| Compound | Symmetry | Case | Functional | Remark | Mean Fermi velocity [×10⁵ m/s] |
|---|---|---|---|---|---|
| Rh5Sc3B2 | P4/mbm | structure optimized with r2SCAN | LAK | - | 4.76 |
| Ga3Zr2 | Fdd2 | at the r2SCAN equilibrium geometry, lattice constants ordered c < a < b | r²SCAN + spin-orbit coupling | - | 4.35 |
| L12 Pd3Y | Pm-3m | structure optimized with r2SCAN | r2SCAN meta-GGA | - | 7.58 |
| A15 Nb3Si | Pm-3n | r2SCAN structure | HSE06 hybrid DFT | the lattice has imaginary phonons at 295 K in one or more functionals | 3.58 |
| Mg2BaLi2Si2 | R-3m | structure optimized with r2SCAN | r2SCAN meta-GGA | its Fermi surface is small, so slight doping could change this greatly; it has a gap, or nearly one, in some functional, so may be no metal | 2.74 |
| Sn3PdBa | I4mm | structure optimized with r2SCAN | DFT (PBEsol) | - | 7.95 |
| Cu4KAs2 | R-3m | structure optimized with r2SCAN | r2SCAN meta-GGA | - | 6.90 |
| In4PtSr | Cmcm | DFT-r2SCAN optimised structure, a0 < c0 < b0 | r2SCAN meta-GGA | - | 8.60 |
| Ir2CaB2 | Fddd | r2SCAN-optimized geometry with lattice parameters a < b < c | r2SCAN meta-GGA | - | 5.20 |
| YCuAl | P-62m | r2SCAN structure | DFT (PBEsol) | - | 4.05 |
| Tl3Ca | Pm-3m | structure optimized with r2SCAN | r²SCAN + spin-orbit coupling | - | 11.0 |
| SrAg5 | P6/mmm | r2SCAN structure | r2SCAN meta-GGA | - | 10.2 |
| Rh5Ge3 | Pbam | at the r2SCAN equilibrium geometry, lattice constants ordered c < a < b | HSE06 hybrid DFT | - | 3.31 |
| RhScGe | P-62m | structure optimized with r2SCAN | r²SCAN + spin-orbit coupling | - | 6.04 |
| In2Zr | I4_1/amd | structure optimized with r2SCAN | r2SCAN meta-GGA | - | 6.08 |
| Pd15P2 | R-3 | structure optimized with r2SCAN | r²SCAN + spin-orbit coupling | - | 4.14 |